Computed values

Task: estimate the DFT (r2SCAN) result for LaEuH5 (I4_1md, #109).
Answer: reflectance (λ = 450 nm) 19 %, reflectance (λ = 550 nm) 16 %, reflectance (λ = 633 nm) 18 % and reflectance (λ = 650 nm) 18 %

Q: What does DFT (r2SCAN) give for CaRu2Si2 (Fddd, #70)?
A: The reflectance (λ = 450 nm) is 43 %, the reflectance (λ = 550 nm) is 41 %, the reflectance (λ = 633 nm) is 42 % and the reflectance (λ = 650 nm) is 43 %.

Task: estimate the DFT (r2SCAN) result for TaNi2Ir (Cmcm).
Answer: reflectance (λ = 450 nm) 62 %, reflectance (λ = 550 nm) 60 %, reflectance (λ = 633 nm) 60 % and reflectance (λ = 650 nm) 60 %

Q: What does DFT (r2SCAN) give for Y6C2AsS3 (C2/m, #12)?
A: The reflectance (λ = 450 nm) is 27 %, the reflectance (λ = 550 nm) is 28 %, the reflectance (λ = 633 nm) is 29 % and the reflectance (λ = 650 nm) is 29 %.